DFT results

formula  symmetry  system  method  result
Heusler FeNi2Si  -  -  r2SCAN meta-GGA  net magnetization 0.9 μB per atom
IrCoSi2  P21  -2% uniaxial strain along [100]  PET-OMat-S (machine-learned potential)  strain energy per atom 2.904 meV per atom; σ_uniaxial (tensile > 0) -3.910 GPa
Hg5S2Se2Te  I-4m2, no. 119  -  DFT (PBE)  average volume per atom 30 Å³/atom
AlPtWTi  P4mm, no. 99  -  DFT (PBEsol)  lowest zone-centre optic mode frequency (negative when imaginary) 116.3 cm⁻¹